First-principles data

K4HClBr2 in P2/m, monoclinic / PET-MAD-S 1.6 (machine-learned potential) / frequency of the lowest Γ-point optical mode (negative values denote imaginary frequencies) 49.75 1/cm
MgHgS2 in R-3m, rhombohedral / PET-OMat-S+D3(BJ) (machine-learned potential) / frequency of the lowest Γ-point optical mode (negative values denote imaginary frequencies) 73.37 1/cm
V3Mo2 in R-3m, at 12 GPa / DFT (r2SCAN) / frequency of the lowest Γ-point optical mode (negative values denote imaginary frequencies) 220.5 1/cm
Sc2Ni3Pt in R-3m, rhombohedral / DFT (r2SCAN) / frequency of the lowest Γ-point optical mode (negative values denote imaginary frequencies) 80.11 1/cm
CeScSi in I4/mmm, tetragonal, ε_biax = -1% in the (001) plane / SevenNet-0 (machine-learned potential) / frequency of the lowest Γ-point optical mode (negative values denote imaginary frequencies) 62.33 1/cm
CdPSeO2 in C2/m, monoclinic / r2SCAN+D3(BJ) / frequency of the lowest Γ-point optical mode (negative values denote imaginary frequencies) 32.77 1/cm
Zr2Sn3S10 in P-3m1 / r2SCAN+D3(BJ) / frequency of the lowest Γ-point optical mode (negative values denote imaginary frequencies) 15.81 1/cm
Cs2MgI3Cl in Immm / r2SCAN+D4 / frequency of the lowest Γ-point optical mode (negative values denote imaginary frequencies) 27.20 1/cm / average high-frequency dielectric constant 3.113 / static refractive index n(0) averaged over directions 1.764
Cr3N2 in R-3m, rhombohedral, uniaxial strain ε = -1.6% along [1-100] / DFT (PBEsol) / frequency of the lowest Γ-point optical mode (negative values denote imaginary frequencies) 179.2 1/cm
AlB2-type HfB2 in P6/mmm, -1% uniaxial strain along [1-100] / DFT (r2SCAN) / frequency of the lowest Γ-point optical mode (negative values denote imaginary frequencies) 443.9 1/cm
zinc oxide, ε_biax = +0.8% in the (11-20) plane / DFT (PBEsol) / frequency of the lowest Γ-point optical mode (negative values denote imaginary frequencies) 87.19 1/cm
BaMgPd2 in R-3m, rhombohedral / DFT (r2SCAN) / frequency of the lowest Γ-point optical mode (negative values denote imaginary frequencies) 58.30 1/cm